Calculated properties

Q: What does HSE06-D3(BJ)//r2SCAN+rVV10 give for the etch step (*O)3SiF + HF(g) + HF(g) → (*O)2SiF2 + *OH + HF(g) (HF breaking the Si-O back bond, with a second HF as the proton's relay) on amorphous SiO2 surface bearing 1.4 free OH groups per square nanometer (at the Si that starts bonded to F at 1.58, O at 1.62, O at 1.64 and O at 1.66 Å, whose 1.66 Å bond breaks, 1.45 nm² cell) (remark: one patch of a glass that a learned potential made; one site of one small amorphous model; the surface is metastable, as it has a lower form)?
A: The position of the slab's lowest empty electronic level after the step and loss of any gaseous product (vacuum level set to zero) is -2.11 eV.

Q: What does r2SCAN+rVV10 give for the reaction N-GaMe2* + NH3 → N-GaMe(NH2)* + CH4 (co-reactant's ligand exchange; following N-H* + GaMe3 → N-GaMe2* + CH4; the grafted Ga is bonded to one N and one NH2 of the surface) on β-Si3N4(0001) surface with 6.0 NH2/nm² and 6.0 NH/nm² (1.50 nm² cell)?
A: The new Ga-N bond length in the product is 1.92 Å and the new H-N bond length in the product is 1.02 Å.